DD-r2SCAN gives the calcium–sulfur complex (Ca_Ga–S_N) in wurtzite GaN (space group P6_3mc, #186) (μ_tot(q = +1) = 1 μB, μ_tot(q = 0) = 0 μB) (remark: such values missed their lab check) an emission linewidth at 0 K for electron capture by the +1 charge state of 0.42 eV.
ωB97M-V//r2SCAN+rVV10 gives the H2O2/Cu2O(111) adsorption system with a bare substrate (associative (non-dissociative) adsorption at 0.81 nm⁻²) (remark: at best metastable, as a reacted form is lower in r2SCAN+rVV10) an adsorption energy (negative if bound) of -1.29 eV.
DFT (r2SCAN) predicts that lithium replacing zirconium in monoclinic ZrO2 (space group P2_1/c, #14) (charge -1, C1 symmetry, atom: the defect's Li, with 5 O as neighbours) has an Einstein wavenumber ν̃_E in the stiffest direction with the remaining atoms held fixed of 403 cm-1, an Einstein-oscillator wavenumber ν̃_E for one atom vibrating along its second-stiffest axis in an otherwise rigid lattice of 321 cm-1 and an Einstein-oscillator wavenumber ν̃_E for one atom vibrating along its axis of smallest force constant in an otherwise rigid lattice of 246 cm-1.
PBEsol at r2SCAN's lattice gives the aluminum–nitrogen complex (Al_La–N_O) in hexagonal La2O3 (space group P-3m1, #164) (charge +2, at a 4-fold site of O, C1 symmetry, local vibrational mode: the 3rd highest of 5, mainly a stretch of O-Al) (remark: its lab check passed, but had no case like this) a harmonic wavenumber of 663 cm-1.